formula; space group; method; remark; alloy formation enthalpy from the I-42d parent compounds Mg2STe and Zn2STe [meV/atom]
Mg3ZnS2Te2; C2; hybrid DFT (HSE06); doubtful: it includes the strain energy of another functional's geometry; 6.175